DFT results

Sn3GeC4 (Pm, #6) / PET-OMat-S (machine-learned potential) / excess enthalpy over a mechanical mixture of R-3m GeC and R-3m SnC: 48.31 meV/atom